{"compound": "Mg2In2S5", "space_group": "P-3m1", "method": "r2SCAN+rVV10", "hydrogenic donor binding energy [meV]": 30.3, "orbit radius of a donor electron in the hydrogenic model [Å]": 22.1, "static dielectric constant for point-charge screening": 10.8}
{"compound": "chalcopyrite AgAlS₂", "method": "r²SCAN", "hydrogenic donor binding energy [meV]": 62.0, "orbit radius of a donor electron in the hydrogenic model [Å]": 15.3, "static dielectric constant for point-charge screening": 7.6}